DFT results

Within PET-OMat-S (machine-learned potential), Co1 Cu2 Ni1 (space group P3m1, No. 156) (biaxially strained by -2.4% in the (0001) plane, cell otherwise fixed) is found to have an elastic strain energy of 18.01 meV/atom and an average in-plane stress (σ_xx + σ_yy)/2 (tensile > 0) of -11.31 GPa.

cubic perovskite CsCdF3 (space group Pm-3m) (+1% biaxial strain in the (001) plane) was studied in GGA-PBEsol, where its elastic strain energy equals 0.987 meV/atom and its average in-plane stress (σ_xx + σ_yy)/2 (tensile > 0) equals 1.186 GPa.

Within GGA-PBEsol, Al1 F4 Tl1 (space group I4/mcm, No. 140) ((110) biaxial strain, ε = +0.75%) is found to have an elastic strain energy of 0.527 meV/atom and an average in-plane stress (σ_xx + σ_yy)/2 (tensile > 0) of 1.002 GPa.

Within GGA-PBE, Au1 Rb1 Se1 (space group Cmcm, No. 63) (+4.5% shear, axes [001] and [010]) is found to have an elastic strain energy of 1.658 meV/atom and a tangential stress of 0.329 GPa.

Within rev-vdW-DF2, Se1 Te1 W1 (space group P-6m2, No. 187) ((0001) biaxial strain, ε = +2%) is found to have an elastic strain energy of 9.993 meV/atom and an average in-plane stress (σ_xx + σ_yy)/2 (tensile > 0) of 3.399 GPa.

Ge5 Si4 Sn1 (space group R3m, No. 160) ((11-20) biaxial strain, ε = +1%) was studied in GGA-PBE, where its elastic strain energy equals 2.004 meV/atom and its average in-plane stress (σ_xx + σ_yy)/2 (tensile > 0) equals 1.399 GPa.

Lu2 O7 Si2 (space group C2/m, No. 12) (+2.4% axial strain in the [100] direction) was studied in PET-OMat-S (machine-learned potential), where its elastic strain energy equals 5.038 meV/atom and its uniaxial stress (+ tensile, − compressive) equals 5.332 GPa.

Within Stillinger-Weber (force field), Cd4 S2 Se1 Te1 (space group P3m1, No. 156) (+2.4% shear, axes [0001] and [1-100]) is found to have an elastic strain energy of 1.441 meV/atom and a tangential stress of 0.694 GPa.

Mg1 O4 Zn3 (space group Pm, No. 6) (biaxially strained by +1.5% in the (010) plane, cell otherwise fixed) was studied in PET-OMAD-S (machine-learned potential), where its elastic strain energy equals 4.923 meV/atom and its average in-plane stress (σ_xx + σ_yy)/2 (tensile > 0) equals 4.336 GPa.

As1 In4 P2 Sb1 (space group Pm, No. 6) (+0.75% axial strain in the [001] direction) was studied in r²SCAN, where its elastic strain energy equals 0.390 meV/atom and its uniaxial stress (+ tensile, − compressive) equals 0.594 GPa.

Within PET-OMAD-S (machine-learned potential), Ge3Si3N8 (space group P-6) (-1.5% biaxial strain in the (0001) plane) is found to have an elastic strain energy of 7.236 meV/atom and an average in-plane stress (σ_xx + σ_yy)/2 (tensile > 0) of -6.822 GPa.

Sn2Ge5Si5 (space group P3m1) (+2% uniaxial strain along [11-20]) was studied in LDA, where its elastic strain energy equals 3.136 meV/atom and its uniaxial stress (+ tensile, − compressive) equals 2.318 GPa.

Within RPBE, β-BaCu2S2 (+1% axial strain in the [100] direction) is found to have an elastic strain energy of 0.557 meV/atom and a uniaxial stress (+ tensile, − compressive) of 0.961 GPa.

Co5 Pd3 (space group C2/m, No. 12) (-3% axial strain in the [010] direction) was studied in PET-OMat-S (machine-learned potential), where its elastic strain energy equals 9.326 meV/atom and its uniaxial stress (+ tensile, − compressive) equals -8.311 GPa.

Within MEAM (force field), Co2 Fe1 Mn1 Ni4 (space group Pmm2, No. 25) (+1.2% axial strain in the [001] direction) is found to have an elastic strain energy of 0.813 meV/atom and a uniaxial stress (+ tensile, − compressive) of 1.943 GPa.

Within GGA-PBEsol, K1 La1 Mg2 O4 (space group P4/mmm, No. 123) ((001) biaxial strain, ε = -3%) is found to have an elastic strain energy of 28.02 meV/atom and an average in-plane stress (σ_xx + σ_yy)/2 (tensile > 0) of -10.61 GPa.

Within r²SCAN, Ag1 Au1 F4 (space group I4/mcm, No. 140) ((001) biaxial strain, ε = +1%) is found to have an elastic strain energy of 0.205 meV/atom and an average in-plane stress (σ_xx + σ_yy)/2 (tensile > 0) of 0.535 GPa.

In1 O6 Sr2 Ta1 (space group C2/m, No. 12) (biaxially strained by +3% in the (100) plane, cell otherwise fixed) was studied in GGA-PBEsol, where its elastic strain energy equals 25.52 meV/atom and its average in-plane stress (σ_xx + σ_yy)/2 (tensile > 0) equals 9.699 GPa.

Within GGA-PBE, Cu2CdSn (space group P-6m2) (+2.4% biaxial strain in the (11-20) plane) (remark: doubtful) is found to have an elastic strain energy of 3.061 meV/atom.

Ge2 Mo1 Si2 W1 (space group Amm2, No. 38) ((001) biaxial strain, ε = +0.5%) was studied in PET-MAD-S 1.6 (machine-learned potential), where its elastic strain energy equals 0.917 meV/atom and its average in-plane stress (σ_xx + σ_yy)/2 (tensile > 0) equals 2.068 GPa.

Within CHGNet 0.3.0 (machine-learned potential), Cu2NiTi3S8 (space group R-3m) (-1.6% biaxial strain in the (0001) plane) is found to have an elastic strain energy of 3.250 meV/atom and an average in-plane stress (σ_xx + σ_yy)/2 (tensile > 0) of -1.908 GPa.

Within r2SCAN+rVV10, epsilon-FeSi (space group P213) (+2% biaxial strain in the (111) plane) is found to have an elastic strain energy of 13.70 meV/atom and an average in-plane stress (σ_xx + σ_yy)/2 (tensile > 0) of 10.07 GPa.

An atomically thin sheet of Cu1 O1 (uniaxial ΔL/L_0 = +2.4% along the in-plane direction orthogonal to a shortest lattice vector) was studied in LDA (remark: doubtful), where its elastic strain energy equals 5.441 meV/atom.

Bi1 Co1 Te1 (space group P2/m, No. 10) (-1.2% axial strain in the [100] direction) was studied in PET-MAD-S 1.6 (machine-learned potential), where its elastic strain energy equals 0.898 meV/atom and its uniaxial stress (+ tensile, − compressive) equals -1.073 GPa.